TaSi₂(101̄2) slab with one Sb atom substituted at the Ta site 4.2 Å below its Si-terminated surface by rev-vdW-DF2 (remark: this method missed its lab check on pure metals; metastable, as a structure with a displaced host atom lies lower) → E_subst for Sb replacing Ta, with μ(Sb) = E(SbH₃, gas) − (3/2)E(H₂, gas) and μ(Ta) = E(solid Ta) per atom 3.64 eV
Al(111) with one Al atom 4.7 Å below the surface replaced by Cu by r2SCAN+rVV10 on rescaled rev-vdW-DF2 geometries (remark: the same calculation in rev-vdW-DF2 missed its lab check on pure metals) → substitution energy of Cu for Al relative to bulk Cu and bulk Al -0.01 eV
Pt(111) with one Pt atom 2.3 Å below the surface replaced by Sn by BEEF-vdW on rescaled rev-vdW-DF2 geometries (remark: the same calculation in rev-vdW-DF2 missed its lab check on pure metals) → energy to substitute tin for platinum, with solid α-tin and solid platinum as reservoirs -1.60 eV, solute segregation energy (zero at the corresponding site 4.6 Å deep, negative where this site is more stable) -0.23 eV
Rh on W's site in amorphous WN, mean over sites by RPBE on r2SCAN geometries (remark: not checked against measurements; a learned potential made the glass) → formation energy of the substitutional atom, bulk Rh and W references 0.76 eV
one Ni atom in Pd(100) (substitutional site, top surface layer) by BEEF-vdW on rescaled rev-vdW-DF2 geometries (remark: the same calculation in rev-vdW-DF2 missed its lab check on pure metals; magnetic, but relaxed without spin) → substitutional defect formation energy E_f (μ_Ni from ferromagnetic bulk Ni, μ_Pd from bulk Pd) 0.37 eV
O substituting for one Ti atom at a depth of 4.7 Å in Si-terminated C54 TiSi₂(111), unit cell with a < b < c, O leaves the site during geometry optimization by BEEF-vdW on rescaled rev-vdW-DF2 geometries (remark: the same calculation in rev-vdW-DF2 missed its lab check on pure metals; the clean surface is partly reconstructed) → ΔE for host + H₂O(g) → host with O replacing one Ti + H₂(g) + Ti(s) 3.70 eV
Ga substituting for one Mo atom 4.0 Å beneath the stepped Mo(321) surface by r2SCAN+rVV10 on rescaled rev-vdW-DF2 geometries (remark: the same calculation in rev-vdW-DF2 missed its lab check on pure metals) → E_subst for Ga replacing Mo, with μ(Ga) = E(GaH₃, gas) − (3/2)E(H₂, gas) and μ(Mo) = E(solid Mo) per atom -1.67 eV
one Mo atom in Rh(100) (substitutional site, top surface layer) by RPBE on rescaled rev-vdW-DF2 geometries (remark: the same calculation in rev-vdW-DF2 missed its lab check on pure metals) → substitution energy of Mo for Rh relative to bulk Mo and bulk Rh -0.17 eV, solute segregation energy (zero at the corresponding site 3.7 Å deep, negative where this site is more stable) 0.61 eV
Mo in place of one Ni atom 1.7 Å below the Ni/Si-terminated NiSi(111) surface, axes b < a < c by BEEF-vdW on rescaled rev-vdW-DF2 geometries (remark: the same calculation in rev-vdW-DF2 missed its lab check on pure metals) → Mo-for-Ni substitutional energy E_subst (reference states: pure solid Mo, pure ferromagnetic solid Ni) 1.28 eV, solute segregation energy (zero at the corresponding site 4.0 Å deep, negative where this site is more stable) -0.03 eV
ZrSi₂(021) slab with one Cl atom substituted at the Zr site 4.6 Å below its Si-terminated surface, axes c < a < b, Cl relaxes off the site by r2SCAN+rVV10 on rescaled rev-vdW-DF2 geometries (remark: the same calculation in rev-vdW-DF2 missed its lab check on pure metals) → substitutional formation energy E_f (μ_Cl from gaseous HCl minus 1/2 H₂, μ_Zr from bulk solid Zr) 5.76 eV
Pt in place of one Al atom in the top plane of the Al/Co-terminated CoAl(110) surface by r2SCAN+rVV10 on rescaled rev-vdW-DF2 geometries (remark: the same calculation in rev-vdW-DF2 missed its lab check on pure metals; the slab may have a lower magnetic state) → substitution energy of Pt for Al relative to bulk Pt and bulk Al 1.27 eV
substitutional Si on the W site in amorphous W₂N, averaged over the different sites by RPBE on r2SCAN geometries (remark: not checked against measurements; a learned potential made the glass) → formation energy of the substitutional atom, bulk Si and W references -0.67 eV